First-principles data

compound & symmetry & functional & spin splitting ΔEVB [meV] & valence-band spin-splitting strength αv [eV Å] & SOC-induced conduction-band spin splitting [meV] & conduction band spin splitting parameter αc [eV Å] \\
\hline
Sr5As2OS & P4/mmm, No. 123 & r²SCAN + spin-orbit coupling & 0.00 & 0.00 & 0.00 & 0.00 \\